Task: estimate the r2SCAN result for Cd3Hg2S3Se2 (C2).
Answer: E_f -0.57 eV/atom